First-principles data

crystal & case & functional & remark & result \\
\hline
amorphous InGaZnO4 with 6.9 OH per nm² & band of the rock of CH3 bonded to C (mixed with the O-C stretch of CH2 bonded to C and O; C-C stretch of CH3 bonded to C; the 2nd highest in wavenumber of 3 such; 3 modes per cell) at the reacting site after the step O-H* + Si(OEt)4 → O-Si(OEt)3* + EtOH, 1.2 nm² cell & PBEsol & not checked against measurements; one small patch, and a learned potential made the glass; the product may have lower forms & IR intensity per cell with the field normal to the surface 12 km/mol \\
(NH₂ + H)/Si(100)-(2×1) with one pair on every dimer and all pairs oriented alike along the row & band of the N-H stretch of NH bonded to Hf and Si (one mode per cell) at the reacting site after the step N-H* + Hf(NEtMe)4 → N-Hf(NEtMe)3* + HNEtMe, 1.2 nm² supercell & PBEsol & not checked against measurements; the product may have lower forms & IR intensity per cell with the field normal to the surface 0.1 km/mol \\
α-cristobalite SiO2(101) with 4.9 single silanols per nm² & band of the symmetric C-H stretch of CH2 bonded to C and Mo (one mode per cell) at the reacting site after the step O-MoCl4* + BEt3 → O-MoEtCl3* + BEt2Cl (earlier: MoCl5 binds at O-H and loses Cl as HCl), 1.6 nm² cell & r2SCAN+rVV10 & not checked against measurements; the product may have lower forms & IR intensity per cell with the field normal to the surface 3.8 km/mol \\
β-Si₃N₄(0001) with 6.0 NH₂/nm² and 6.0 NH/nm² & band of the antisymmetric Mo-F stretch of F bonded to Mo (2 modes per cell) at the reacting site after the step N-MoF5* + N2H4 → N-MoF4(NHNH2)* + HF (earlier: MoF6 binds at N-H and loses F as HF; one surface proton had also moved), 1.5 nm² supercell & PBEsol & not checked against measurements; the product may have lower forms; less sure, as it couples to atoms that were held; rough, from few k-points & I_IR per cell (in-plane, x + y) 450 km/mol \\